Calculated properties

An In atom (with a share of the trapped electrons; neighbours O at 2.11, 2.18, 2.18 and 2.30 Å; nearest metal In at 2.89 Å; 2.71 Å from the defect) at interstitial H (charge -1; as a hydroxyl; nearest metals Ga at 2.4 Å, Ga at 2.7 Å, In at 2.7 Å, Ga at 2.8 Å and Ga at 3.1 Å) in amorphous oxide with a metal composition of In:Ga:Zn = 2:1:1 was studied in HSE06 on r²SCAN geometries (remark: such values missed their lab check, which had only other elements; a learned potential made the glass; the structure isn't a minimum in HSE06; it may ionize in a larger cell; metals trap two of the electrons, and in HSE06 such forms are almost never as stable as charge +1), where its quadrupole coupling C_Q of ¹¹⁵In equals 271 MHz and its field-gradient asymmetry η equals 0.50. Within rev-vdW-DF2, NbI₄ adsorbed on the Si-terminated NbSi₂(10-12) surface (remark: this method missed its lab check on binding energies; the surface itself rearranges) is found to have a harmonic free energy of adsorption at 10 Pa (200 °C) of -2.68 eV, a harmonic free energy of adsorption at 10 Pa (300 °C) of -2.39 eV and a harmonic free energy of adsorption at 10 Pa (400 °C) of -2.09 eV. the gas-phase reaction Ir(MeCp)(CO)2 + NH3 → Ir(NH2)(CO)2 + MeCpH was studied in ωB97M(2)//PBE0-D3(BJ) (remark: not checked against measurements), where its reaction enthalpy at 298 K equals 179.9 kJ/mol. Within PBE0-D3(BJ), gaseous Ir(iPr-amd)3 (iPr-amd: N,N'-diisopropylacetamidinato) is found to have a dipole moment of 0.07 D, a HOMO energy of -4.49 eV, a calculated HOMO-LUMO gap of 4.27 eV, a zero-point energy of 1934.5 kJ/mol, a standard entropy at 298 K of 954 J/(mol K) and a harmonic wavenumber of the strongest infrared band of 1596 cm-1. Cu_Si at the (112)[1-10] symmetric tilt grain boundary in C11b WSi₂ (1 solute atom per 0.82 nm²) was studied in DFT-r2SCAN (remark: not checked against measurements), where its segregation energy from a substitutional site in bulk WSi2 (negative if bound) (most stable site) equals -0.51 eV. The reaction Hf(NMe2)4 → HfC8H24N4(H)* (in which the surface's O-H bond parts, with what it took from the surface in brackets; Hf(NMe2)4 = tetrakis(dimethylamido)hafnium) at a full inhibitor layer of butylphosphonic acid (bound by BuPO3H2 + OH* → PC4H10O3* + H2O; 3.3 per nm²) on amorphous HfO₂ with 6.7 OH/nm² (simulation cell cross-section 1.19 nm²) was studied in ωB97M-V//r²SCAN+rVV10 (remark: not checked against measurements; a product has no bond to the surface, and might desorb; one patch of a glass that a learned potential made), where its reaction energy (from the separated reactants to the adsorbed products) equals 0.08 eV. Within HSE06-D3(BJ)//r²SCAN+rVV10, the reaction PH2C(CH3)3(g) → PHC(CH3)3* + H* (dissociative adsorption) at the two atoms of one dimer (bare Si and bare Si) on clean Si(001)-2×1 (2.36 nm² cell) (remark: r2SCAN+rVV10 missed its lab check on barriers) is found to have an activation barrier (from the adsorbed state) of 0.89 eV, a transition-state energy (relative to the separated reactants) of -1.10 eV and a reverse barrier of 1.50 eV. interstitial hydrogen in amorphous indium zinc oxide (In:Zn = 2:1) (charge state q = -1, hydroxyl with r(O–Zn) = 2.00, 2.08 Å, r(O–In) = 2.30 Å and r(H···O) = 1.93 Å to the next O) was studied in DFT-r2SCAN (remark: a learned potential made the glass; this method's wavenumbers just missed their lab check), where its harmonic O-H stretch wavenumber equals 3497 cm-1, its O-H bond length equals 0.976 Å and its Bader charge of H equals 0.57 e. One Xe atom in vitreous SiO₂ (most favorable site in one cell, center to nearest glass atom 3.07 Å before insertion, shortest contact after insertion 3.18 Å for Xe–O, no thermal motion) was studied in r²SCAN+rVV10 (remark: a learned potential made the glass), where its Bader charge of Xe equals 0.05 e, its largest displacement of an atom of the glass equals 0.13 Å and its strain energy of the glass equals 0.08 eV. Within HSE06 on r²SCAN+rVV10 geometries, a free-standing (11-20) film of 5 cation layers cut from hexagonal (P-3m1) La2O3 (hkl relative to a 3.9 Å × 3.9 Å × 6.1 Å cell, unpassivated) (remark: this method missed its lab check; the k-mesh can miss a band edge) is found to have an ionisation energy (from the bulk band edge, mean of both faces) of 4.96 eV. Lu-substituted wurtzite GaN (8.33% cation-site substitution) ((0001) growth plane, +2% biaxial strain, disorder represented by a single quasi-random Ga₄₄Lu₄N₄₈ supercell) was studied in DFT-r2SCAN (remark: the same calculation in r2SCAN+rVV10 missed its lab check), where its optical permittivity perpendicular to c equals 5.68 and its optical permittivity along c equals 5.71. the surface reaction CCCHCHCC_ads → CHCHCC_ads + C2_ads over Mo(111) was studied in RPBE//rev-vdW-DF2 (remark: not checked against measurements), where its reaction energy (each species adsorbed separately) equals -0.04 eV. N-covered Ru(0001) at a coverage of 4.0 N atoms/nm², starting from the clean surface (0.76 nm^2 surface supercell) was studied in r²SCAN+rVV10, where its number of broken back bonds in the cell equals 0.0. Within transition-state theory on HSE06-D3(BJ)//r²SCAN+rVV10, the reaction [C2H3O2]* + Mo(NtBu)2(NMe2)2 → NMe2* + [C2H3O2]Mo(NtBu)2(NMe2) (Mo(NtBu)2(NMe2)2 = bis(tert-butylimido)bis(dimethylamido)molybdenum) at a full inhibitor layer of acetic acid (bound by AcOH + NH2* → C2H3O2* + NH3; 4.3 per nm²) on non-crystalline Si₃N₄ with 4.3 surface NH₂ and 4.3 surface NH per square nanometer (1.16 nm² periodic slab, gas held at 10 Pa) (remark: not checked against measurements; an unconfirmed saddle; crowded by its periodic images; its edge-sharing tetrahedra may be unusually reactive; one patch of a glass that a learned potential made; other bonds change too; the slab has a lower form; with estimated vibrations) is found to have a log10 of the rate constant of the reaction from the adsorbed state in s⁻¹ (250 °C) of -14.0. Within PBE0-D3(BJ), gaseous MnCp(vtms)(CO)2 (vtms: vinyltrimethylsilane) is found to have a dipole moment of 2.74 D, a HOMO energy of -6.45 eV, a calculated HOMO-LUMO gap of 6.06 eV, a zero-point energy of 681.3 kJ/mol, a standard entropy at 298 K of 587 J/(mol K) and a harmonic wavenumber of the strongest infrared band of 2032 cm-1. Within RPBE//rev-vdW-DF2, the splitting of surface-bound SiH₃Cl into adsorbed SiH₂Cl and one hydrogen adatom on the silicon-terminated (112) face of tetragonal MoSi₂ precovered with 12.1 oxygen atoms per square nanometer (cell cross-section 1.24 nm^2) (remark: the surface itself rearranges; the layer has a lower arrangement that the search missed; may include a further rebuilding of the surface) is found to have an activation barrier from the adsorbed reactant of 1.42 eV and a reverse activation barrier from the separately adsorbed products of 1.45 eV. Ta at the coincidence interface of Cu(111) with N-terminated TiN(111) (one solute atom per 0.66 nm², matched at 4:3 surface cells, rotated by 30°, TiN strained by -2.4% and -2.4%) was studied in DFT-r2SCAN (remark: not checked against measurements; an idealized interface, with no sites tried inside the TiN; the two sides sheared, so it depends on the coverage), where its segregation energy from a substitutional site in bulk Cu (negative if bound) (most stable site) equals -2.48 eV. An Al vacancy defect next to an O-for-N substitution in wurtzite aluminum nitride (charge 0, spin 1, about Cs symmetry, nucleus: Al with 4 N at 1.87 to 1.89 Å, 1.87 Å from the atom with the most spin, mean of 2 alike, the higher in isotropic coupling's size of 2 such) was studied in r²SCAN on HSE06 geometries, where its quadrupole coupling eQVzz/h of ²⁷Al equals 2.47 MHz and its net spin on the atom (in its Voronoi cell) equals -0.002 electrons. Within DFT-r2SCAN, an O atom (neighbours Ga at 1.85 Å (which has 5 O), In at 2.18 Å (6 O), In at 2.27 Å (6 O), In at 2.45 Å (4 O); 2.81 Å from the defect) at interstitial H (charge -1; as H on metal; nearest metals In at 1.8 Å, Zn at 2.0 Å, Ga at 2.9 Å, Ga at 3.0 Å and Ga at 3.2 Å) in amorphous-phase InGaZnO₄ (remark: not checked against measurements; a learned potential made the glass; usually not the lowest form at this charge; includes a lasting rearrangement of the glass; without the cell's charged background, about 0.2 eV higher per unit of positive charge; with the core hole its sign may differ) is found to have an initial-state O 1s binding-energy shift (relative to its element's mean in the defect-free film) of 0.20 eV and an initial-state O 1s binding-energy shift (relative to the same atom without the defect) of 0.28 eV. non-polar orthorhombic (Pbcn) HfO2 with Si on 12.5% of the cation sites, with the dopants filling adjacent cation planes in turn, normal to the polar phase's a axis (stress-free, Hf28Si4O64 cell) was studied in DFT-PBEsol (remark: not checked against measurements), where its shortest edge of the pseudocubic cell equals 4.826 Å, its middle edge of the pseudocubic cell equals 5.149 Å and its longest edge of the pseudocubic cell equals 5.584 Å. Within HSE06 on r²SCAN geometries, slip by 1/3[2-1-10] on (01-12) in gallium(III) oxide (Ga₂O₃) in R-3c, #167 (interplanar spacing 1.43 Å at the slip plane) (remark: not checked against measurements; a relaxation didn't converge; the crystal came apart on this path, so it's no barrier to slip) is found to have a unstable stacking fault energy (relaxed only along the normal) of 3479 mJ/m². A C-for-O substitution in bixbyite indium(III) oxide in Ia-3, #206 (1 × 10²⁰ cm⁻³ defects in the -1 charge state, 1 unpaired electron each, excluding scattering by free carriers) was studied in PBEsol (partly with r²SCAN force constants) + T-matrix and Boltzmann transport (remark: the same calculation in r2SCAN missed its lab check on dopants that give free carriers; the defect's scattering is probably a little low; leaves out scattering by the defect's spin or reorientation; the change in the bonds probably reaches beyond the atoms calculated), where its lattice thermal conductivity at 200 K equals 18.3 W/(m K), its lattice thermal conductivity at 400 K equals 8.47 W/(m K) and its lattice thermal conductivity at 600 K equals 5.76 W/(m K). Within DFT-HSE06, a Si dangling bond (backed by two Si and one Ge) with P in place of the Si near the interface of HfO2/SiO2 on Si0.75Ge0.25(001) strained to Si (0.5 Å into the Si0.75Ge0.25 from interface 1, the upper (001) face of Si0.75Ge0.25 against SiO2) (remark: one site in one model; shallow levels aren't counted) is found to have a stable charge across the gap of Si0.75Ge0.25 of 0.00 e. Within rev-vdW-DF2, WS₂ (4 layers, stacked AbA BcB CaC AbA) (site order bottom to top, uppercase = anion, E_ext = D/ε0 along +z (up), fixed ions) (remark: not checked against measurements) is found to have a calculated band gap at -2 V/nm of 1.020 eV, a calculated band gap at -1 V/nm of 1.126 eV, a calculated band gap at -0.4 V/nm of 1.131 eV, a calculated band gap at 0 V/nm of 1.107 eV, a calculated band gap at 0.4 V/nm of 1.064 eV and a calculated band gap at 1 V/nm of 0.974 eV. A Si vacancy defect next to a C vacancy defect in 4H-silicon carbide in P6₃mc, #186 (4H polytype, charge 0, spin 1, on the hexagonal site of Si and the quasi-cubic site of C, about Cs symmetry, nucleus: Si with 4 C at 1.83 to 1.91 Å, 1.83 Å from the atom with the most spin, mean of 2 alike, the highest in isotropic coupling's size of 3 such) was studied in PBEsol on HSE06 geometries (remark: the ground state is unsure), where its net spin on the atom (in its Voronoi cell) equals 0.011 electrons. A Cd-for-Al substitution in α-aluminum oxide (-1 charge state, 1 × 10²⁰ defects per cm³, excluding scattering by free carriers, isotropic average) was studied in PBEsol (partly with r²SCAN force constants) + T-matrix and Boltzmann transport (remark: the same calculation in r2SCAN missed its lab check on dopants that give free carriers; the defect's scattering is probably a little low; may not be converged in the phonon mesh), where its reduction of the lattice thermal conductivity at 300 K equals 28 % and its added thermal resistivity at 300 K equals 11 m K/kW. The etch step (*GeH)(*Si)2SiF + HF(g) → (*GeH)(*Si)SiF2 + *SiH (HF breaking the Si-Si back bond) on Si₀.₅Ge₀.₅(100)-(2×1):H (one H per dimer atom) (central Si, starting bonds to F/Si/Si/Ge = 1.62/2.35/2.36/2.46 Å, dissociation of the 2.36 Å bond, 1.22 nm² per cell) was studied in r²SCAN+rVV10 (remark: one random arrangement of the alloy), where its zero-point correction to the activation barrier (from the adsorbed state) equals -0.15 eV, its zero-point correction to the transition-state energy (relative to the separated reactants) equals -0.08 eV, its zero-point correction to the adsorption energy before reaction equals 0.07 eV and its zero-point correction to the reaction energy (from the separated reactants to the product) equals 0.03 eV. CdCl2-type cobalt(II) chloride was studied in optB88-vdW//rev-vdW-DF2 (remark: not checked against measurements; open d shells are described poorly without a U), where its energy of formation equals -0.81 eV/atom. Experiment gives CoCl2 (R-3m) a formation enthalpy of -313 kJ/mol (CdCl2 type). the gas-phase dissociation Nb(NtBu)(NEt2)3⁻ → Nb(NEt2)3 + NtBu⁻ was studied in ωB97M-V//ωB97X-D3(BJ) (remark: not checked against measurements), where its dissociation energy at 0 K equals 5.40 eV. Within PBE0-D3(BJ)/SMD//B3LYP-D4, the aqueous oxidation of the Si-Ge bond of SiH2(GeH3)-GeH3 (a cluster model of SiGe) by H2O2 with HF (3 further explicit waters, etchant at 1 mol/L, its parts already together, one-step oxidation) (remark: this method missed its lab check) is found to have a Gibbs energy of the reactant complex relative to the separated reactants (25 °C) of 24.4 kJ/mol, a Gibbs energy of the transition state relative to the separated reactants (Si-O forms, Ge-O forms, Si-Ge breaks, O-O breaks and 4 H transfers, 25 °C) of 113.7 kJ/mol and a Gibbs energy of the product complex relative to the separated reactants (25 °C) of -387.1 kJ/mol. Within LC-ωPBE-D3(BJ)/SMD//B3LYP-D4, the H₃PO₄-assisted Si-N hydrolysis step in aqueous etching of SiCN (modeled by the Si(OH)₃-NHCH₃ cluster) (with 3 extra explicit water molecules and 1 M etchant, via an associative route) (remark: this method missed its lab check; ωB97M-V's Si-N barriers are far below those from measured etch rates) is found to have a Gibbs energy barrier at 25 °C (largest rise from the reactants or any minimum reached first, even off the path) of 44.9 kJ/mol and a log10 of the Eyring rate per bond in s⁻¹ (25 °C, 1 mol/L of etchant) of 4.9. Within LC-ωPBE-D3(BJ)/SMD//B3LYP-D4, the aqueous cleavage of the Si-O bond of Si(OH)3-OGe(OH)3 (a cluster model of SiGe's oxide) by acid hydrolysis with H3O⁺ (3 further explicit waters, etchant at 1 mol/L, associative path) (remark: this method missed its lab check; probably too high, as the hydronium must stay beside the bond) is found to have a Gibbs energy of the reactant complex relative to the separated reactants (25 °C) of 25.9 kJ/mol, a Gibbs energy of the first transition state relative to the separated reactants (Si-O forms and H transfer, 25 °C) of 82.3 kJ/mol, a Gibbs energy of the first intermediate relative to the separated reactants (adduct, 25 °C) of 82.2 kJ/mol, a Gibbs energy of the second intermediate relative to the separated reactants (adduct, 25 °C) of 88.0 kJ/mol and a Gibbs energy of the product complex relative to the separated reactants (25 °C) of 43.0 kJ/mol.